First-principles data

r2SCAN with independent particles and HSE06's gap, at long wavelengths predicts that pyrite-type MgTe₂ (gap: HSE06, wavelength: 500, thickness: 500) has a long-wave refractive index by independent particles of 2.90 and a long-wave birefringence by independent particles of 0.000.
r2SCAN+rVV10 with independent particles and HSE06's gap, at long wavelengths gives monoclinic InPaO₄ [C2/c, no. 15] (gap: HSE06, wavelength: 589, thickness: 500) a long-wave refractive index by independent particles of 2.17 and a long-wave birefringence by independent particles of 0.053.